Within r2SCAN+rVV10 shifted to the HSE06 gap, FrCdCmSe3 [Cmcm, #63] is found to have a n_a(589 nm) of 2.56, a refractive index at 589 nm for light polarized along b of 2.41 and a n_c(589 nm) of 2.57.

Ba6AmO8 [Fm-3m, #225] was studied in r²SCAN, where its magnetization M equals 0.33 Bohr magnetons per atom.